Calculated properties

1. K2CdSiO4 (Pca2_1): DFT-r2SCAN nearest neighbours (Si–O) 1.63 Å, nearest neighbours (Cd–O) 2.15 Å, nearest neighbours (K–O) 2.59 Å
2. Cr2SeS3 (P3m1): r2SCAN+rVV10 nearest neighbours (Cr–S) 2.31 Å, nearest neighbours (Cr–Se) 2.45 Å
3. FrBa2Zn2F9 (R3m): DFT-r2SCAN nearest neighbours (Zn–F) 1.96 Å, nearest neighbours (Ba–F) 2.74 Å, nearest neighbours (Fr–F) 2.97 Å
4. LiBaHgF6 (P312): DFT-r2SCAN nearest neighbours (Li–F) 2.04 Å, nearest neighbours (Hg–F) 2.18 Å, nearest neighbours (Ba–F) 2.62 Å
5. CaZnAsI (R-3m): r2SCAN+rVV10 nearest neighbours (Zn–As) 2.54 Å, nearest neighbours (Ca–As) 3.01 Å, nearest neighbours (Ca–I) 3.08 Å
6. C9H15ClN2O3 (P2_1): r2SCAN+rVV10 nearest neighbours (H–O) 0.98 Å, nearest neighbours (H–N) 1.02 Å, nearest neighbours (C–H) 1.08 Å, nearest neighbours (C–O) 1.23 Å, nearest neighbours (C–C) 1.39 Å, nearest neighbours (H–Cl) 2.07 Å
7. BiTi4N2S (P-6m2): DFT-r2SCAN nearest neighbours (Ti–N) 2.11 Å, nearest neighbours (Ti–S) 2.53 Å, nearest neighbours (Bi–Ti) 2.97 Å
8. BaPdGa2Ge (I4mm): DFT-r2SCAN nearest neighbours (Pd–Ga) 2.55 Å, nearest neighbours (Pd–Ge) 2.65 Å, nearest neighbours (Ba–Ge) 3.35 Å
9. LaAgNb2O7 (I-4m2): DFT-r2SCAN nearest neighbours (Nb–O) 1.79 Å, nearest neighbours (Ag–O) 2.34 Å, nearest neighbours (La–O) 2.67 Å
10. Ca2PbCdCl8 (P2/m): r2SCAN+rVV10 nearest neighbours (Cd–Cl) 2.62 Å, nearest neighbours (Ca–Cl) 2.73 Å, nearest neighbours (Pb–Cl) 2.85 Å
11. YZnGa (P6_3/mmc): DFT-r2SCAN nearest neighbours (Zn–Ga) 2.51 Å, nearest neighbours (Y–Zn) 3.11 Å
12. CsBe2GaCl6 (C2/c): r2SCAN+rVV10 nearest neighbours (Be–Cl) 1.90 Å, nearest neighbours (Ga–Cl) 2.94 Å, nearest neighbours (Cs–Cl) 3.58 Å